DFT results

harmonic transition-state theory on RPBE//rev-vdW-DF2 run on bond cleavage in NH3* to yield NH2* and H* on Ru(0001) with an acetylacetonate adlayer of 1.9 ligands nm⁻², 1.59 nm² cell, acac: acetylacetonate (remark: the barrier may be too high, as the path starts above the reactants' lowest state) finished: log10 of the forward rate constant in s⁻¹ (200 °C) = -2.5, log10 of the forward rate constant in s⁻¹ (300 °C) = 0.4, log10 of the forward rate constant in s⁻¹ (400 °C) = 2.5, log10 of the backward rate constant in s⁻¹ (300 °C, per site at unit coverages) = 3.6
harmonic transition-state theory on RPBE//rev-vdW-DF2 run on decomposition of adsorbed Mo(N(CH3)2)4 to adsorbed Mo(CH3NCH2)(N(CH3)2)3 and adsorbed H on molybdenum (110) precovered with 9.1 carbon atoms per square nanometer, supercell area of 1.75 nm² (remark: the surface itself rearranges; the layer rearranges into a lower form than its reference; it may split as it lands; the layer has a lower arrangement that the search missed; counts from the reactant's rearranged layer; may include a further rebuilding of the surface) finished: log10 of the forward rate constant in s⁻¹ (200 °C) = 4.5, log10 of the forward rate constant in s⁻¹ (300 °C) = 5.9, log10 of the forward rate constant in s⁻¹ (400 °C) = 6.9